We ran r2SCAN's bands fitted to HSE06's (with spin-orbit coupling) on As4Ga4HgSe (space group R3m, rhombohedral) and found that its band gap of the bands used, in HSE06 with spin-orbit coupling is 0.90 eV.

When YGa3 intermetallic (space group P63/mmc, hexagonal) is calculated with DFT-r2SCAN, the density is 6.45 g/cm³, the energy above competing phases is 8 meV/atom, the cohesive energy is 3.74 eV/atom and the states at Fermi level is 0.25 per eV per atom.